w-AlN, aluminum–nitrogen divacancy (VAl–VN), charge -1, spin 1/2, about Cs symmetry, nucleus: Al with 3 N at 1.82 to 1.84 Å, 3.37 Å from the atom with the most spin by DD-PBE0 on HSE06 geometries -> ²⁷Al CQ 25.7 MHz, spin density integrated over the atom's Voronoi cell 0.177 electrons
corundum (Al2O3), C-H pair (C_Al–H_i), charge -1, spin 1/2, about C1 symmetry, nucleus: Al with 6 O at 1.77 to 2.04 Å, 2.79 Å from the atom with the most spin by PBEsol on HSE06 geometries (remark: this charge is never the stable one) -> ²⁷Al CQ -5.53 MHz, spin density integrated over the atom's Voronoi cell 0.011 electrons